First-principles data

With transition-state theory on optB88-vdW//r2SCAN+rVV10, we obtain for the reaction Hf(NMe2)4 → C8H23HfN4* + H* (by C-H scission; Hf(NMe2)4 = tetrakis(dimethylamido)hafnium) at a full inhibitor layer of 1,3-dimethylimidazol-2-ylidene (bound by IMe → C5H7N2* + ½ H2; 3.8 per nm²), less one molecule per cell, on bare Ru(0001) (1.57 nm² cell, gas at 10 Pa) (remark: not checked against measurements; with estimated vibrations) an Arrhenius activation energy at 250 °C, relative to the adsorbed state of 1.28 eV, a log10 of the rate constant from the adsorbed state in s⁻¹ at 250 °C of -3.7, a log kb (base 10, backward reaction, s⁻¹) at 250 °C of 4.8 and a base-10 logarithm of the reactive sticking coefficient, 250 °C of -12.1.

Calculations on Ag diffusion along the Σ9 (221)[1-10] STGB in fcc Au with DFT-r2SCAN (remark: this method missed its lab check) yield a Q = E_f + Em along [1-10] (E_f = 0 if no defect must form) of 0.82 eV and a Q = E_f + Em along [11-4] (E_f = 0 if no defect must form) of 0.92 eV.

Calculations on an O atom (neighbours Ga at 1.85 Å (which has 4 O), Zn at 1.95 Å (5 O), Ga at 2.00 Å (5 O)) in amorphous InGaZnO4 (defect-free, quenched sample 6, 1 eV broadening, energy scale calibrated to ZnO's measured peak) with LAK with a full core hole on r2SCAN geometries (remark: such values missed their lab check; a learned potential made the glass) yield an O K-edge absorption onset at a cross section of 0.25 Mb of 531.95 eV, an O K-edge XAS centroid (528–548 eV) of 538.79 eV, a location of the 1st of 3 maxima in the O K-edge absorption cross-section of 534.7 eV, a hν at the 2nd of 3 O K-edge absorption maxima of 538.7 eV and a photon energy at the 3rd of 3 O K-edge absorption maxima of 543.1 eV.

Calculations on the reaction HfCl4 → HfCl3* + Cl* at a full inhibitor layer of thiophene (bound by thiophene → C4H4S*; 2.7 per nm²) on W (110), bare (surface cell area 1.48 nm²) with r2SCAN+rVV10 (remark: not checked against measurements) yield a reaction energy from the separated reactants to the adsorbed products of -0.66 eV.